Computed values

[PET-OMat-S (machine-learned potential)] Ti2In3 (space group P4/m): elastic constant C44 = 60.26 GPa, Poisson's ratio (Hill average) = 0.275, longitudinal speed of sound in a polycrystal = 4.455 km/s, transverse speed of sound in a polycrystal = 2.482 km/s, elastic Debye temperature = 302.5 K
[HSE06 hybrid DFT] PdNiSi (space group P-62m): elastic constant C44 = 105.4 GPa, Poisson's ratio (Hill average) = 0.391, longitudinal speed of sound in a polycrystal = 5.467 km/s, transverse speed of sound in a polycrystal = 2.317 km/s, elastic Debye temperature = 335.4 K
[PET-OMat-S (machine-learned potential)] Al2InNAs2 (space group P3m1): elastic constant C44 = 31.60 GPa, Poisson's ratio (Hill average) = 0.280, Vickers hardness (empirical estimate) = 5.871 GPa, longitudinal speed of sound in a polycrystal = 5.350 km/s, transverse speed of sound in a polycrystal = 2.960 km/s, elastic Debye temperature = 357.3 K
[SevenNet-0+D3(BJ) (machine-learned potential)] HfP2O6Cl2 (space group P-3m1): elastic constant C44 = 26.80 GPa, highest zone-centre vibration of the computed cell = 1068 cm⁻¹, Poisson's ratio (Hill average) = 0.186
[DFT (PBEsol)] BiInAu (space group P3m1): elastic constant C44 = 16.40 GPa, Poisson's ratio (Hill average) = 0.412, longitudinal speed of sound in a polycrystal = 2.849 km/s, transverse speed of sound in a polycrystal = 1.101 km/s, elastic Debye temperature = 125.9 K
[PET-MAD-S 1.6 (machine-learned potential)] Zr3Mg (space group R-3m): elastic constant C44 = 17.48 GPa, Poisson's ratio (Hill average) = 0.398, longitudinal speed of sound in a polycrystal = 3.952 km/s, transverse speed of sound in a polycrystal = 1.626 km/s, elastic Debye temperature = 192.0 K
[PET-OMat-S (machine-learned potential)] FeTaTi2 (space group P4/mmm): elastic constant C44 = 65.18 GPa, Poisson's ratio (Hill average) = 0.333, longitudinal speed of sound in a polycrystal = 5.115 km/s, transverse speed of sound in a polycrystal = 2.559 km/s, elastic Debye temperature = 344.3 K
[PET-MAD-S 1.6 (machine-learned potential)] Zn7CuBa2 (space group P-4m2) (remark: doubtful: it relaxed to a cell whose proportions differ from the given one's by over 8%): elastic constant C44 = 24.30 GPa, Poisson's ratio (Hill average) = 0.319